Computed values

According to ωB97M-V//PBE0-D3(BJ), gaseous Co(iPr-amd)3 (iPr-amd: N,N'-diisopropylacetamidinato) has a spin multiplicity of the ground state of 1.

At the r2SCAN ΔSCF on r2SCAN+rVV10 geometries level, a Si atom (bonded to C and 3 Cl) of intact adsorbed Si(nPr)Cl3 on Ru(0001)-(2×2) with 0.25 ML of O in hcp sites (surface concentration Γ = 0.99 nm⁻²) (remark: its lab check passed, but had no case like this; at best metastable, as a reacted form is lower) shows a Si 2p3/2 core-electron binding energy (CEBE) from EF on a scale anchored to one measured line of 102.77 eV.

According to r2SCAN-D4//PBE0-D3(BJ), the gas-phase reaction SbH2(NHMe) → SbH + MeNH2 (remark: not checked against measurements; the products need a change of spin) has a single-step barrier height in enthalpy at 298 K of 164.9 kJ/mol.

According to r2SCAN+rVV10, adsorption of SiH₄ on fluorinated wurtzite ZnO(0001) carrying 5.6 bridging F per square nanometre (0.92 intact molecules per nm²) (remark: the slab has an unscreened polarization field; a bond of the surface opens) has a net atoms-in-molecules (Bader) charge on the adsorbate of 0.32 e and a vacuum level shift upon adsorption of 0.02 eV.

At the DD-PBE0 level, chlorine interstitial (Cl_i) in low-density amorphous InGaZnO₄, density 4.75 g/cc (site where it relaxes to chloride at q = -1, with Cl–Zn bonds of 2.36 and 2.37 Å, Fermi level at the CBM, referenced to ½Cl₂) (remark: a learned potential made the glass; not checked against measurements; one site in one model) shows a formation energy in charge state -1 of -2.20 eV.

At the scalar-relativistic MP2 level, an isolated pair of neutral In and Pt atoms (lowest electronic state found, head-on collision, by centre-of-mass energy) (remark: not checked against measurements; lacks spin-orbit coupling, which matters here) shows an internuclear separation at closest approach for E = 1 eV of 1.896 Å, an internuclear separation at closest approach for E = 3 eV of 1.836 Å, an internuclear separation at closest approach for E = 10 eV of 1.698 Å, an internuclear separation at closest approach for E = 30 eV of 1.510 Å, an internuclear separation at closest approach for E = 100 eV of 1.254 Å and an internuclear separation at closest approach for E = 300 eV of 1.004 Å.

According to harmonic transition-state theory on RPBE//rev-vdW-DF2, the surface step AlH₂(N(CH₃)₂)* → AlH(N(CH₃)₂)* + H* on the Al/Ir-terminated IrAl(110) surface (remark: a bond is so stretched that an adsorbate may be little more than its pieces) has a base-10 logarithm of the forward reaction rate constant in s⁻¹ at 200 °C of 12.5, a base-10 logarithm of the forward reaction rate constant in s⁻¹ at 300 °C of 12.7, a base-10 logarithm of the forward reaction rate constant in s⁻¹ at 400 °C of 12.8 and a log10 of the reverse reaction rate per site in s⁻¹ at unit coverages and 300 °C of 10.0.

At the r2SCAN+rVV10 level, the reaction Ge-O + H2O → Ge-OH + H-O of one molecule with one Ge-O bond in amorphous phase of GeO₂ (for the bond with the lowest-energy transition state found) (remark: barely checked against measurements; a learned potential made the glass; probably about 0.2 eV too low, to judge by coupled cluster on molecules) shows an energy barrier relative to the most stable pre-reaction complex at the bond of 0.54 eV.